Simulation summary

HfSSe [P3m1], 2D form, 5 layers
functional: HSE06@PBE
E_vac − E_CBM: 4.7 eV

silica (SiO2) [Pna2_1], (010) slab, 17.8 Å film
functional: DFT (LDA)
E_vac − E_CBM: 4.1 eV
observed: SiO2 (amorphous): electron affinity 0.9 eV (298 K)

InAlN2 [R3m], (11-20) surface, 5.0 Å film
functional: HSE06@PBE
E_vac − E_CBM: 4.3 eV

ordered InSe0.5S0.5 [P3m1], 2D form, 3 layers
functional: DFT-PBE
remark: doubtful
E_vac − E_CBM: 4.8 eV

GaAlNP [P3m1], (11-20) surface, 5.3 Å film
functional: DFT-PBE
E_vac − E_CBM: 4.4 eV

ordered Ge0.5Si0.5O2(001) surface [P2_1], 21.1 Å film
functional: HSE06@PBE
E_vac − E_CBM: 4.9 eV

wurtzite cadmium oxide(11-20) surface, 7.3 Å film
functional: DFT-PBEsol
E_vac − E_CBM: 5.3 eV

GaAlP2 [P3m1], (11-20) surface, 5.8 Å film
functional: DFT-PBE
E_vac − E_CBM: 4.6 eV

chalcopyrite silver gallium sulfide(110) surface, 5.9 Å film
functional: DFT-PBE
E_vac − E_CBM: 4.2 eV

ordered GaAs0.8Sb0.2(11-20) surface [R3m], 8.3 Å film
functional: DFT-PBE
E_vac − E_CBM: 3.9 eV

LiAuTe4(010) surface [P2/c], 13.1 Å film
functional: DFT-PBEsol
E_vac − E_CBM: 3.7 eV

BiAl4As2Sb(11-20) surface [R3m], 10.7 Å film
functional: rev-vdW-DF2
E_vac − E_CBM: 4.5 eV